formula  method  remark  dissociation energy at 0 K [eV]
gas-phase dissociation TaO(OH)(OtBu)2⁺ → Ta(OH)(OtBu)2 + O⁺  ωB97M-V//ωB97X-D3(BJ)  not checked against measurements  12.44
gas-phase dissociation Hf(GeH3)(NMe2)3⁺ → Hf(NMe2)3 + GeH3⁺  ωB97M-V//ωB97X-D3(BJ)  not checked against measurements  3.46